Computed values

Task: estimate the r2SCAN result for cobalt-site arsenic (As(Co)) (site 2 of 2) in C14 Laves phase Co2Ta (1 in 24).
Answer: substitution energy -0.59 eV

Task: estimate the AM05 result for CuSr2Ba2 (space group P4/mmm, No. 123).
Answer: density of electronic states g(E) within roughly 0.4 eV on either side of the Fermi level 0.950 states/eV per atom

Task: estimate the vdW-DF-cx result for a neutral aluminum-site vacancy (V(Al)) (site 4 of 5) in Al7AgLa2 (space group P4mm, No. 99) (40-atom cell).
Answer: density of electronic states g(E) within roughly 0.4 eV on either side of the Fermi level 0.357 states/eV per atom

Task: estimate the r2SCAN result for a (001)-oriented surface of In2NaI3 (space group Immm, No. 71) (7.2 Å film).
Answer: surface formation energy 0.14 J m⁻²

Task: estimate the RPA@r2SCAN result for V3Ni2Ir (space group C2/m).
Answer: E_form -0.32 eV atom⁻¹

Task: estimate the HSE06 result for Au8Cr (space group I4/mmm, No. 139).
Answer: theoretical Eg 0.00 eV

Q: What does PET-OMat-S (machine-learned potential) give for Al3AgAsPTe2 (space group I212121, No. 24)?
A: The volume per atom is 26.4 Å³ per atom.

Q: What does DD-RSH-CAM give for Sb substituting for Al in rhombohedral BiAlO3 (space group R3c) (1 in 8)?
A: The theoretical width of the largest electronic gap close to EF is 2.822 eV and the theoretical energy of the lowest unoccupied state relative to the highest occupied state is 2.822 eV.

Task: estimate the HISS result for a (11-20)-oriented surface of Cu2NiCo (space group R3m, No. 160) (6.2 Å film).
Answer: workfunction 4.18 eV

Q: What does r2SCAN+D3(BJ)+SOC give for In3Rh7 (space group C2/m, No. 12)?
A: The density of electronic states g(E) within roughly 0.2 eV on either side of the Fermi level is 0.980 states/eV per atom.

Q: What does PBEsol give for niobium-site titanium (Ti(Nb)) (11-fold site) in Nb5Si3 (space group Fmmm, No. 69) (1 in 20)?
A: The density of electronic states g(E) within roughly 0.4 eV on either side of the Fermi level is 0.407 states/eV per atom.

Q: What does r2SCAN give for tungsten-site sodium (Na(W)) in C40 WSi2 (1 in 9)?
A: The substitution energy is 3.27 eV.

Task: estimate the r2SCAN50 result for Nb substituting for Sn in stannite Cu2HgSnSe4 (space group I-42m) (1 in 4).
Answer: theoretical width of the largest electronic gap close to EF 2.839 eV, theoretical energy of the lowest unoccupied state relative to the highest occupied state 2.839 eV, net spin magnetisation per cell 1 Bohr magnetons and highest spin moment of any atom 0.753 Bohr magnetons
In the lab, undoped Cu2HgSnSe4 (tetragonal, I-42m) shows a band gap of 0.17 eV.

Task: estimate the r2SCAN result for a (010)-oriented surface of NiSr2Ge2 (space group C2/m, No. 12) (6.4 Å film).
Answer: theoretical Eg 0.00 eV

Q: What does r2SCAN+D3(BJ) give for a neutral selenium-site vacancy (V(Se)) (site 5 of 5) in Pt2TaSSe5 (space group P3m1, No. 156) (36-atom cell, from the pure elements)?
A: The formation energy is 1.97 eV.

Task: estimate the HSE03 result for the (110) surface of Hf5Te4 (space group I4/m) (7.5 Å film) (remark: doubtful: it includes the strain energy of another functional's geometry).
Answer: surface formation energy 0.52 J m⁻²

Q: What does SCAN+rVV10 give for PtSnO4 (space group I41md, No. 109) (remark: doubtful: it includes the strain energy of another functional's geometry)?
A: The E_form is -1.34 eV atom⁻¹.

Task: estimate the HSE06 result for FeTi2Si2 (space group C2/m).
Answer: density of electronic states g(E) within roughly 0.2 eV on either side of the Fermi level 0.294 states/eV per atom

Q: What does HSE06 give for a (110)-oriented surface of NiInGe (space group F-43m, No. 216) (10.4 Å film) (remark: doubtful: it includes the strain energy of another functional's geometry)?
A: The surface formation energy is 1.00 J m⁻².

Q: What does r2SCAN+SOC give for the (100) surface of CaScTiPt2 (space group I-4m2) (13.1 Å film)?
A: The workfunction is 3.39 eV.

Task: estimate the r2SCAN+D3(BJ) result for a free-standing 2D crystal of NbTe3 (space group Cmcm, No. 63) (2 layers).
Answer: density of electronic states g(E) within roughly 0.2 eV on either side of the Fermi level 0.414 states/eV per atom

Task: estimate the r2SCAN result for AgCuO2 (space group I4122, No. 98).
Answer: density of electronic states g(E) within roughly 0.4 eV on either side of the Fermi level 0.503 states/eV per atom, Hill-averaged shear modulus GH 15.49 GPa, VRH-averaged elastic modulus E 44.83 GPa, E_mix (ref. AgO and CuO, both P42/mmc) -1.271 meV per atom and νH 0.447

Task: estimate the r2SCAN result for a neutral sulfur-site vacancy (V(S)) (site 1 of 3) in Pb6S5Se (space group Pmmm, No. 47) (24-atom cell).
Answer: theoretical energy of the lowest unoccupied state relative to the highest occupied state 0.000 eV

Q: What does PBEsol give for neutral interstitial carbon (C(i)) in Al7Cu2Y2Ca (space group C2/m, No. 12) (36-atom cell, from the pure elements)?
A: The formation energy is 1.57 eV.

Task: estimate the r2SCAN result for palladium-site iron (Fe(Pd)) in B2 InPd (25% Fe).
Answer: density of electronic states g(E) within roughly 0.4 eV on either side of the Fermi level 0.357 states/eV per atom, spin polarisation of the electronic states near the Fermi level -13.53 %, net spin magnetisation per cell 2.071 Bohr magnetons and highest spin moment of any atom 2.610 Bohr magnetons

Task: estimate the rVV10 result for antimony-site manganese (Mn(Sb)) (6-fold site) in YSb4Te7 (space group P-3m1, No. 164) (1 in 12).
Answer: density of electronic states g(E) within roughly 0.4 eV on either side of the Fermi level 0.411 states/eV per atom, spin polarisation of the electronic states near the Fermi level -5.36 %, net spin magnetisation per cell 4.841 Bohr magnetons and highest spin moment of any atom 4.266 Bohr magnetons

Task: estimate the HSE06 result for a (110)-oriented surface of Pd4Pt4Fe (space group I4/mmm, No. 139) (17.4 Å film).
Answer: magnetic moment per atom 0.78 μB/atom

Q: What does PBEsol give for a (11-20)-oriented surface of HfN (space group P63/mmc, No. 194) (4.7 Å film)?
A: The surface formation energy is 2.80 J m⁻².

Q: What does r2SCAN+SOC give for silver-site cadmium (Cd(Ag)) in InAgSe2 (space group R-3m, No. 166) (1 in 7) (remark: doubtful: it includes the strain energy of another functional's geometry)?
A: The substitution energy is -0.97 eV.

Q: What does EAM (force field) give for Cu4Co3 (space group R-3m, No. 166)?
A: The single-crystal elastic constant C44 is 49.31 GPa and the νH is 0.311.

Task: estimate the PBEsol result for phosphorus-site arsenic (As(P)) (3-fold site) in Ni12Yb2P7 (space group P-6, No. 174) (1 in 14) (remark: doubtful: the average over energy may be far from the value at the Fermi level itself, and can even change the other way).
Answer: density of electronic states g(E) within roughly 0.4 eV on either side of the Fermi level 1.159 states/eV per atom

Task: estimate the HISS result for ZnCaAsH (space group R-3m, No. 166).
Answer: theoretical Eg 1.82 eV